Simulation summary

tetragonal CoNi2Cu (No. 139) by PBEsol+SOC → net magnetic moment 0.69 μB per atom
orthorhombic BaEu2NiO5 (No. 71), (100)-oriented surface, 7.5 Å film by r2SCAN → net magnetic moment 1.56 μB per atom